Calculated properties

When La2SnF8 in C2/m is calculated with r²SCAN, the bulk modulus B0 is 74 GPa. When La4NiZn3 in P4/mmm is calculated with r²SCAN, the bulk modulus B0 is 53 GPa. We ran r²SCAN+U on SrCaNi(PO4)2 in P-1 and found that its bulk modulus B0 is 86 GPa. We ran r²SCAN on Zr3Ru4Al in R-3m and found that its bulk modulus B0 is 200 GPa. We ran r²SCAN+rVV10 on Ba8AuN2 in C2/m and found that its bulk modulus B0 is 8 GPa. We ran r²SCAN on HfTi8 in I4/mmm and found that its bulk modulus B0 is 110 GPa. We ran r²SCAN on Ti2CrIr2PdAl2 in P-4m2 and found that its bulk modulus B0 is 197 GPa. We ran r²SCAN on Sr2MgPd4Sb3 in P-4m2 and found that its bulk modulus B0 is 80 GPa. We ran r²SCAN on Ca2CuGe3 in P6/mmm and found that its bulk modulus B0 is 63 GPa. When Rb4Hg3F10 in I4/mmm is calculated with r²SCAN, the bulk modulus B0 is 48 GPa. When Ca2SnS4 in Pnma is calculated with r²SCAN+rVV10, the bulk modulus B0 is 44 GPa. When Li5V(PO4)2F2 in P2_1/c is calculated with r²SCAN+U, the bulk modulus B0 is 84 GPa.